First-principles data

Within MACE-MPA-0 (machine-learned potential), YLuNb2O8 in #5 is found to have a volume of 12.5 Å^3/atom.
TiFeIrGa in #216 was studied in MACE-MPA-0 (machine-learned potential), where its volume equals 13.6 Å^3/atom.
Within PBEsol, Co4PtNi in #191 (at 12 GPa) is found to have a volume of 10.9 Å^3/atom.
MgYIr2Ga2 in #164 (-1% biaxial strain in the (0001) plane) was studied in PBEsol, where its volume equals 17.1 Å^3/atom.
Within r2SCAN, half-Heusler ScRhTe is found to have a volume of 20.7 Å^3/atom.
Mg2Hf4CN in #164 was studied in rev-vdW-DF2, where its volume equals 17.8 Å^3/atom.
Within PBEsol, TiPdAu in I4mm (-1.5% biaxial strain in the (110) plane) is found to have a volume of 15.3 Å^3/atom.
Zn2HfSnO6 in #146 was studied in r2SCAN+rVV10, where its volume equals 11.4 Å^3/atom.